{"formula": "Al4ZrTi2O12", "sg": "R-3", "xc": "PBEsol", "computed band-gap energy [eV]": 3.12}
{"formula": "Ni4InSn6", "sg": "I-42m", "xc": "PBEsol", "elastic constant C33 [GPa]": 147.1, "elastic constant C44 [GPa]": 35.11, "Poisson's ratio (Hill)": 0.355, "v_L (polycrystal) [km s⁻¹]": 4.009, "polycrystalline shear wave velocity [km s⁻¹]": 1.899, "Debye characteristic temperature from elastic data [K]": 237.8}
{"formula": "Ta2MoCo8Ni", "sg": "P3m1", "case": "neutral Co vacancy (V_Co) (next to 12 Co, 3 Mo and 1 Ta), 36-atom supercell", "xc": "r2SCAN", "density of states within about 0.4 eV of the Fermi energy [states/eV per atom]": 1.067, "electron spin polarization in an energy window around E_F [%]": -18.54, "total spin magnetic moment of the cell [Bohr magnetons]": 39.53, "maximum site-projected spin moment [Bohr magnetons]": 1.800}
{"formula": "CsBH4", "case": "thin (001)-oriented layer, thickness t ≈ 14 Å (ordered-cell indices), Cl substitution at the outermost H sites", "xc": "HISS", "computed lowest direct band-gap energy E_dir [eV]": 2.955}